First-principles data

r2SCAN+U predicts that ZnCoAlO4 [P4122] has a theoretical least direct gap of 3.18 eV. GGA-PBEsol gives Ga2GeSi5As2 [R-3m, No. 166] a volume of 21.4 Å³/atom.